First-principles data

transition-state theory on ωB97M-V//r2SCAN+rVV10 with a CCSD(T) cluster correction gives the reaction N-SiHCl2* + NH3 → N-SiHCl(NH2)* + HCl (co-reactant's ligand exchange; following N-H* + SiHCl3 → N-SiHCl2* + HCl; the grafted Si is bonded to one NH of the surface) on beta-Si$_3$N$_4$ (0001) surface, 6.0 NH$_2$/nm² + 6.0 NH/nm² (in-plane supercell area 1.50 nm²) (remark: r2SCAN+rVV10 missed its lab check on barriers; the products lie above the transition state) a log10 of the rate of crossing the barrier in s⁻¹ (from the gas at 1 Torr, per free site, 100 °C) of 0.2, a log10 of the rate of crossing the barrier in s⁻¹ (from the gas at 1 Torr, per free site, 200 °C) of 0.6, a log10 of the rate of crossing the barrier in s⁻¹ (from the gas at 1 Torr, per free site, 300 °C) of 0.9, a log10 of the rate of crossing the barrier in s⁻¹ (from the gas at 1 Torr, per free site, 400 °C) of 1.1, a log10 of the rate constant of crossing the barrier in s⁻¹ (from the adsorbed state, 100 °C) of 9.2 and a log10 of the rate constant of crossing the barrier in s⁻¹ (from the adsorbed state, 200 °C) of 10.2.
DD-PBE0 predicts that F interstitial in low-density amorphous InGaZnO$_4$ (5.53 g/cm³) (site of a twofold-coordinated fluoride anion at charge -1, F–Ga and F–In distances of 2.00 and 2.20 Å respectively, Fermi energy at the conduction band edge, with respect to ½F$_2$) (remark: a learned potential made the glass; not checked against measurements; one site in one model) has a formation energy (charge -1) of -3.61 eV.
r2SCAN+rVV10 gives the band of the torsion of SiH2 bonded to Si (mixed with the motion of the slab's own bonds; the lower in wavenumber of 2 such; one mode per cell) at the reacting site after the step Si2H6(g) → Si2H5* + H* (at the two atoms of one dimer (bare Si and bare Ge)) on bare silicon (001) surface with a 2×1 reconstruction (2.4 nm² per periodic cell) (remark: the product may have lower forms; less sure, as it couples to atoms that were held) a share of the named motion in the band of 31 %.
r²SCAN gives Mg at the coincidence interface of Rh(111) with O-terminated α-quartz SiO2(0001) (one solute atom per 0.81 nm², matched at 13:4 surface cells, rotated by 13.9°, SiO2 strained by -1.5% and -1.5%) (remark: not checked against measurements; an idealized interface, with no sites tried inside the SiO2; a lower, rearranged form isn't counted; the host has moments that may be an artifact; the fracture surfaces are metastable; the bare oxygen-rich face may have a lower form) a free-surface segregation energy from a substitutional site in bulk Rh (negative if bound) (solute on the Rh fracture surface) of -1.52 eV.
rev-vdW-DF2//r2SCAN+rVV10 predicts that the reaction Al(NMe2)3* → Al vacancy + Al(NMe2)3(g) at a top Al atom (originally bonded to 2 O and 2 F) on a-Al$_2$O$_3$ with 7.2 F/nm² (1.11 nm² slab cell) (remark: not checked against measurements; a state may be metastable; one patch of a glass that a learned potential made; the surface is metastable, as it has a lower form) has a desorption energy of the etch product of 2.70 eV.
rev-vdW-DF2 predicts that AlF$_2$(ads) on IrAl(110) with Al/Ir termination has a shortest bond from adsorbate Al to surface Ir of 2.53 Å, a shortest bond from adsorbate Al to surface Al of 2.71 Å, a shortest bond from adsorbate F to surface Al of 1.92 Å and a longest Al-F bond length within the adsorbate of 1.81 Å.
r²SCAN predicts that a Ga atom (bonded to 5 O; 3.03 Å from the defect) at an O vacancy (charge 0; the missing O was bonded to 2 In, 1 Ga and 1 Zn; nearest metals Ga at 1.5 Å, In at 1.9 Å, Zn at 2.0 Å, In at 2.6 Å and Ga at 3.0 Å) in amorphous 3:1:2 indium-gallium-zinc oxide (remark: not checked against measurements; a learned potential made the glass; with the core hole its sign may differ) has an initial-state Ga 1s binding-energy shift (relative to its element's mean in the defect-free film) of 0.13 eV and an initial-state Ga 1s binding-energy shift (relative to the same atom without the defect) of -0.03 eV.
DD-PBE0 on HSE06 geometries predicts that a substitutional As impurity at the Zr site (As$_{\mathrm{Zr}}$) in baddeleyite (zirconium(IV) oxide) (charge 0, spin 1/2, about C1 symmetry, nucleus: O with 3 Zr at 2.09 to 2.21 Å, 2.51 Å from the atom with the most spin) (remark: this charge is never the stable one) has an isotropic ¹⁷O hyperfine coupling a of -19.2 MHz, an axial ¹⁷O hyperfine coupling b (A∥ = a + 2b) of -6.57 MHz, a quadrupole coupling eQVzz/h of ¹⁷O of -1.49 MHz and a net spin on the atom (in its Voronoi cell) of 0.044 electrons.
PBEsol on HSE06 geometries predicts that a substitutional B impurity at the Si site (B$_{\mathrm{Si}}$) in low quartz (silicon(IV) oxide) (charge +1, spin 1, about C2 symmetry, nucleus: O with 1 B at 1.47 Å and 1 Si at 1.69 Å, with the most spin, mean of 2 alike) (remark: a lower, rearranged state exists; HSE06, which gave the structure, may spread the hole too far) has an isotropic ¹⁷O hyperfine coupling a of -8.93 MHz, an axial ¹⁷O hyperfine coupling b (A∥ = a + 2b) of -31.5 MHz, a quadrupole coupling eQVzz/h of ¹⁷O of 7.08 MHz and a net spin on the atom (in its Voronoi cell) of 0.429 electrons.
r2SCAN+rVV10 predicts that zinc- and silicon-codoped wurtzite Al$_{0.67}$Sc$_{0.33}$N, with 2.08% and 2.08% of cation sites occupied, respectively (fully relaxed Al$_{30}$Sc$_{16}$SiZnN$_{48}$ supercell, one special quasi-random structure) has a mean Bader charge of Al of 2.49 e, a mean Bader charge of Sc of 1.88 e, a mean Bader charge of Zn of 1.07 e, a mean Bader charge of Si of 3.13 e and a mean Bader charge of N of -2.27 e.
BEEF-vdW on rescaled rev-vdW-DF2 geometries gives a single magnesium solute atom on a substitutional site 2.1 Å below the (111) surface of copper (remark: the same calculation in rev-vdW-DF2 missed its lab check on pure metals) a substitution energy (Mg taken from solid Mg, Cu returned to solid Cu) of -0.16 eV and a segregation energy (from the like site 4.1 Å deep, negative if this site is favored) of -0.03 eV.
HSE06 gives a silicon–carbon divacancy (V$_{\mathrm{Si}}$–V$_{\mathrm{C}}$) in 4H-carborundum (at the hexagonal Si site and the quasi-cubic C site, total magnetic moment 2 μB (charge 0) and 1 μB (charge -1), metastable state of charge -1) (remark: the spin is unsure; such values missed their lab check) a relaxation energy (charge 0, from the geometry of charge -1) of 0.33 eV, a Huang Rhys factor (charge 0, from the geometry of charge -1) of 5.6, an effective phonon energy (charge 0, along the 0/-1 configuration coordinate) of 50 meV, a relaxation energy (charge -1, from the geometry of charge 0) of 0.35 eV, a Huang Rhys factor (charge -1, from the geometry of charge 0) of 5.4 and an effective phonon energy (charge -1, along the 0/-1 configuration coordinate) of 55 meV.
HISS predicts that a Ga dangling bond back-bonded to three N atoms near the interface of SiO$_2$ on the polar faces of Al$_{0.25}$Ga$_{0.75}$N (0.6 Å into the Al0.25Ga0.75N from interface 1, the metal face, (0001), of Al0.25Ga0.75N against SiO2, total charge 0, reaction: Ga• + H2O → Ga-OH + H) (remark: one path at one site in one model; the released atom ends up bonded, not free; an end point may not be fully relaxed; may include a change elsewhere in the stack; more than one step, with one saddle converged; no saddle lies above both ends; not checked against measurements) has an energy of the transition state relative to the neutral dangling bond alone and H2O in the gas of 0.41 eV.
G₀W₀@r2SCAN + r2SCAN relaxation energies predicts that Bi on Ga's site in GaAl7N8 (Cm) (an ordered alloy) (remark: spin-orbit coupling matters here, and is left out; a charge may not be stable; the host's gap may be too narrow; not converged with the cell's size; not checked against measurements) has a transition level above valence band (-1/-2) of 5.34 eV.
r²SCAN predicts that an O atom (bonded to 1 In and 3 Zn; 2.78 Å from the defect) at interstitial H (charge -1; as H on metal; nearest metals Zn at 1.7 Å, Zn at 1.7 Å, In at 2.7 Å, In at 3.2 Å and Zn at 3.4 Å) in amorphous 2:1:2 indium-gallium-zinc oxide (remark: such values missed their lab check; a learned potential made the glass; usually not the lowest form at this charge; the sign means little, as η is near 1) has a quadrupole coupling C_Q of ¹⁷O of 2.35 MHz and a field-gradient asymmetry η of 0.97.
r²SCAN predicts that a vacancy on the O sublattice (V$_{\mathrm{O}}$) in hexagonal lanthanum sesquioxide (P$\bar{3}$m1) (charge state +2, at the O site coordinated by 4 La at 2.37–2.45 Å) (remark: such values missed their lab check) has an initial-state O 1s binding-energy shift from the perfect crystal (mean over 2 atoms 2.6 Å from the defect's centre) of 0.27 eV, an initial-state O 1s binding-energy shift from the perfect crystal (one atom 2.7 Å from the defect's centre) of 0.28 eV, an initial-state O 1s binding-energy shift from the perfect crystal (mean over 3 atoms 2.8 Å from the defect's centre) of 0.33 eV, an initial-state O 1s binding-energy shift from the perfect crystal (mean over 5 atoms 4.0 Å from the defect's centre) of 0.18 eV and an initial-state O 1s binding-energy shift from the perfect crystal (mean over 3 atoms 5.0 Å from the defect's centre) of 0.32 eV.